First-principles data

Calculations on orthorhombic C16Ca5Mg3 (Fmmm) with HSE06 yield a volume of 15.7 Å³/atom.
Calculations on tetragonal In5Ti2Zr (I4/mmm) with PBEsol yield a bulk modulus of 97 GPa.